DFT results

Task: estimate the DFT-PBEsol result for trigonal LiCaLuF6 [#143] (+0.8% uniaxial strain along [1-100]).
Answer: volume per atom 11.1 Å3/atom

Task: estimate the DFT-PBEsol result for monoclinic TiVRh [#13] (-1.5% biaxial strain in the (001) plane).
Answer: volume per atom 13.8 Å3/atom

Task: estimate the DFT-PBEsol result for trigonal Ba3Sc2ZrO9 [#164].
Answer: volume per atom 14.4 Å3/atom

Task: estimate the DFT-PBEsol result for orthorhombic CsMg2Hg2As3 [#47].
Answer: volume per atom 26.5 Å3/atom